Calculated properties

A surface Ga atom (bonded to 5 O, and to F of the adsorbate; 1.6 Å below the adsorbate-free surface's top heavy atom) beside reacted NF3 (split into NO (with O from the slab, with no bond to the surface) and 3 × F (on Ga)) on adsorbate-free β-Ga2O3(010) (adsorbed at an areal density of 0.73/nm²) was studied in r²SCAN ΔSCF on r²SCAN+rVV10 geometries (remark: its lab check passed, but had no case like this; the surface is metastable, as it has a lower form; its calibration, in a metal, may not carry over; other products may be lower), where its BE(Ga 2p3/2) relative to E_vac of the surface prior to adsorption (single-line experimental calibration) equals 1123.64 eV.

A surface Ga atom (bonded to 3 As, and to O of the adsorbate; 0.6 Å below the adsorbate-free surface's top heavy atom) beside intact adsorbed H2O2 on pristine In0.5Ga0.5As (110) facet (adsorbed at an areal density of 0.69/nm²) was studied in HSE06 ΔSCF on r²SCAN+rVV10 geometries (remark: its lab check passed, but had no case like this; the alloy is an ordered stand-in; its calibration, in a metal, may not carry over; at best metastable, as a reacted form is lower), where its BE(Ga 2p3/2) relative to E_vac of the surface prior to adsorption (single-line experimental calibration) equals 1121.98 eV.